Computed values

Within PBEsol+DMFT, V₄SeS₃ [Pm, no. 6] is found to have a calculated electronic band gap of 0.00 eV. In experiments on bulk Ga0.5In0.5Sb (alloy, F-43m), the band gap is 0.43 eV. A (110) slab of chalcopyrite InGaSb₂ (t_film = 11.2 Å) was studied in HSE03, where its calculated electronic band gap equals 0.92 eV. Within HSE06, RuZn₃Cd₃ [C2/m, no. 12] is found to have a calculated electronic band gap of 0.00 eV. A (100) slab of Ti₂Pd₂In [P4/mbm, no. 127] (t_film = 3.7 Å) was studied in HSE06, where its calculated electronic band gap equals 0.00 eV. Rb₂SnBr₂Cl₄ [I4/mmm, no. 139] was studied in evGW0@r2SCAN, where its calculated electronic band gap equals 4.94 eV. The (110) surface of Co2Pt2Ni7 [C2/m] (9.7 Å film) was studied in r²SCAN, where its calculated electronic band gap equals 0.00 eV. Within HSE06, a (100) slab of RaAgSF [P4/nmm, no. 129] (t_film = 8.6 Å) is found to have a calculated electronic band gap of 2.44 eV. Ti₃In [Cmcm, no. 63] was studied in LAK, where its calculated electronic band gap equals 0.00 eV. Within MS-PBEl, a (100) slab of HfFeP [Pnma, no. 62] (t_film = 15.5 Å) is found to have a calculated electronic band gap of 0.00 eV. Sr4Pd3Au5Sn2Ge6 [Fmm2] was studied in r²SCAN, where its calculated electronic band gap equals 0.00 eV. Pb3SnSSe3 [Cm] was studied in r2SCAN+rVV10+SOC (remark: doubtful: the gap is so narrow that the bands may be crossed or inverted), where its calculated electronic band gap equals 0.14 eV. Within PBEsol, Sn₇C [P4̄m2, no. 115] is found to have a calculated electronic band gap of 0.00 eV. A (010) slab of YSc₅P₆ [C2/m, no. 12] (t_film = 16.9 Å) was studied in HSE06, where its calculated electronic band gap equals 0.00 eV. IrPt₂Al₄ [C2/m, no. 12] was studied in LDA, where its calculated electronic band gap equals 0.00 eV. Within optB88-vdW, a (100) slab of LaRh₂P₂ [I4/mmm, no. 139] (t_film = 6.2 Å) is found to have a calculated electronic band gap of 0.00 eV. Within rVV10, Sc₂S₂Te [Cm, no. 8] (remark: doubtful: the gap is so narrow that the bands may be crossed or inverted) is found to have a calculated electronic band gap of 0.07 eV. The (100) surface of Ca4Mg [I4/m] (9.6 Å film) was studied in LDA, where its calculated electronic band gap equals 0.00 eV. Experimentally, BaBi2O6 (P-31m) has an optical gap of 2.6 eV (diffuse reflectance). BaBi₂O₆ [Fddd, no. 70] was studied in HSEsol, where its calculated electronic band gap equals 2.56 eV. A sheet of PtSn2Nb2S10 [Cm] (1 layer) was studied in r2SCAN+rVV10 (remark: doubtful: the gap is so narrow that the bands may be crossed or inverted), where its calculated electronic band gap equals 0.07 eV. Within PBEsol, SmVO4 [I41/a] is found to have a calculated electronic band gap of 0.00 eV. A (11-20) film of Sc2Ag2C (about 10 Å thick (on the ordered crystal's own axes), with Lu for the outermost Sc) was studied in HSE06, where its calculated electronic band gap equals 0.00 eV. Within r²SCAN, NbV₂Ru₆Zn₃ [Immm, no. 71] is found to have a calculated electronic band gap of 0.00 eV. A (101̄0) slab of Sc₆PtSe₂ [P6̄2m, no. 189] (t_film = 19.4 Å) was studied in PBEsol, where its calculated electronic band gap equals 0.00 eV. Within PBEsol, Mg₅ZnS₅Se [R3, no. 146] is found to have a calculated electronic band gap of 2.84 eV.